SrPbZr2O6 [Pmm2] / WC (remark: doubtful: it includes the strain energy of another functional's geometry) / ΔE_f: -2.9 eV/atom
Co4GeSi3 [R3], +1.12% shear strain between [11-20] and [0001] / DFT (PBE) / elastic strain energy: 0.460 meV per atom / shear stress: 1.129 GPa